| formula | space group | system | functional | remark | work function [eV] |
|---|---|---|---|---|---|
| SrTaIr | P4/nmm | (100) surface, 11.3 Å film | MVS | - | 3.15 |
| VRu | - | (110) film, about 8 Å thick | PBEsol | - | 4.75 |
| Pd5In2Ge | Pbam | (100) surface, 11.2 Å film | r2SCAN | - | 4.42 |
| U2PtC2 (110) | I4/mmm, tetragonal | 7.4-Å-thick slab | PBEsol | - | 3.03 |
| SrZnSb2 | I4/mmm | (100) surface, 8.7 Å film | r2SCAN | - | 3.77 |
| Ca4Mg (001) | P-421c, tetragonal | 11.5-Å-thick slab | HSE06 | doubtful: the k-mesh, or the interpolation on it, may be too coarse | 2.81 |
| Zr5Ti4Ir4 | I4/m | (101) surface, 7.9 Å film | PBEsol | - | 3.69 |
| ZrTaC2 (100) | P4/nmm, tetragonal | 6.4-Å-thick slab | PBEsol | - | 3.76 |
| GdCuGa3 (100) | I4mm, tetragonal | 6.1-Å-thick slab | HSE12 | - | 4.14 |
| CoNi2Cu2 | P-3m1 | (10-10) surface, 8.6 Å film | vdW-DF-cx | - | 4.27 |
| AgSn (100) | I4/m, tetragonal | 10.6-Å-thick slab | r2SCAN+D3(BJ) | - | 4.27 |
| MgSnP | - | (100)-oriented slab, ~9 Å thick, indexed on the ordered crystal's axes, outermost Mg replaced by Ca | rVV10 | - | 3.03 |
| ordered Zr0.5Ti0.5SeTe | - | neutral Ti-on-Te antisite defect in a sheet, supercell of 36 atoms | r2SCAN | doubtful | 4.71 |
| La2Au6Al (11-20) | P-3m1, trigonal | 6.3-Å-thick slab | WC | - | 4.20 |
| V7Rh (100) | I4/mmm, tetragonal | 6.3-Å-thick slab | r2SCAN+SOC | - | 4.76 |
| FeTaTe3 | P21/m, monoclinic | two-dimensional (2D) nanosheet, number of layers: 1 | BEEF-vdW | - | 4.95 |
| MgSc3In2 | - | (110)-oriented slab, t ≈ 8 Å, outermost In atoms replaced with Al | HSEsol | - | 3.90 |
| AgInBi (001) | Immm, orthorhombic | 5.9-Å-thick slab | HSE06 | - | 4.17 |
| PdIn2 | Fddd | (010) surface, 4.9 Å film | r2SCAN | - | 4.21 |
| Heusler MgPd2Sb (110) | - | 9.1-Å-thick slab | WC | - | 4.37 |
| Ti2ZrMoC4 (11-20) | R3m, rhombohedral | 4.7-Å-thick slab | r2SCAN+D3(BJ) | - | 3.94 |
| TaW2 (001) | C2/m, monoclinic | 18.2-Å-thick slab | vdW-DF-cx | - | 3.36 |
| SrIrCuO5 | C2/c | (010) surface, 9.4 Å film | PBEsol | doubtful | 4.76 |
| Ti3In2 | - | (10-11)-oriented slab, slab thickness ca. 8 Å, Miller indices {411} referred to the underlying cubic lattice | optB86b-vdW | - | 4.27 |